Simulation summary

beta-WB in Cmcm
functional: r2SCAN meta-GGA
root mean square displacement (RMSD) of W along the crystallographic a axis at 298 K: 0.047 Å
root mean square displacement (RMSD) of W along the crystallographic b axis at 298 K: 0.044 Å
298 K rms displacement ⟨u_c²⟩^(1/2) of tungsten atoms: 0.048 Å
root mean square displacement (RMSD) of B along the crystallographic a axis at 298 K: 0.060 Å
root mean square displacement (RMSD) of B along the crystallographic b axis at 298 K: 0.068 Å
298 K rms displacement ⟨u_c²⟩^(1/2) of boron atoms: 0.059 Å

Cr3MoSe8 in Pm
functional: r²SCAN+rVV10
root mean square displacement (RMSD) of Se along the crystallographic a axis at 298 K: 0.086 Å
root mean square displacement (RMSD) of Se along the crystallographic b axis at 298 K: 0.085 Å
298 K rms displacement ⟨u_c²⟩^(1/2) of selenium atoms: 0.087 Å

orthorhombic BaCuCO3F2 in Pbcm, no. 57
functional: r2SCAN meta-GGA
root mean square displacement (RMSD) of Ba along the crystallographic a axis at 298 K: 0.098 Å
root mean square displacement (RMSD) of Ba along the crystallographic b axis at 298 K: 0.098 Å
298 K rms displacement ⟨u_c²⟩^(1/2) of barium atoms: 0.089 Å
root mean square displacement (RMSD) of Cu along the crystallographic a axis at 298 K: 0.090 Å
root mean square displacement (RMSD) of Cu along the crystallographic b axis at 298 K: 0.085 Å
298 K rms displacement ⟨u_c²⟩^(1/2) of copper atoms: 0.090 Å

rhodochrosite (MnCO3) in R-3c, no. 167
functional: r²SCAN+U
298 K rms displacement ⟨u_c²⟩^(1/2) of manganese atoms: 0.086 Å
298 K rms displacement ⟨u_⊥c²⟩^(1/2) of manganese atoms: 0.081 Å
298 K rms displacement ⟨u_c²⟩^(1/2) of carbon atoms: 0.083 Å
298 K rms displacement ⟨u_⊥c²⟩^(1/2) of carbon atoms: 0.075 Å
298 K rms displacement ⟨u_c²⟩^(1/2) of oxygen atoms: 0.107 Å
298 K rms displacement ⟨u_⊥c²⟩^(1/2) of oxygen atoms: 0.085 Å